Calculated properties

3C-SiC (F-43m) with V on 3.12% of the C sites (1.5×10²¹ cm⁻³), periodic array of neutral dopants, at the undoped r2SCAN lattice, site symmetry 3m, no spin-orbit coupling by r2SCAN (remark: not checked against measurements; its carriers are neither clearly free nor bound; the valence band edge is ill-defined) → mean energy of the majority-spin V d level in the conduction band above the valence band edge 3.93 eV, bottom of the majority-spin vanadium d band within the conduction band above the valence-band edge 3.24 eV, upper band edge of the majority-channel V d states in the conduction band relative to the VBM 4.45 eV, filling fraction of the majority-spin V d state in the conduction band 0.0 %, V contribution to the V d level in the conduction band, majority-spin channel 32 %